{"compound": "As2S2Se", "system": "freestanding sheet", "method": "HSE06", "VBM depth below vacuum [eV]": 6.25}
{"compound": "SrPd2InSi(100) surface", "space_group": "#129", "system": "8.7 Å thick film", "method": "PBEsol", "surface energy [J m-2]": 1.00}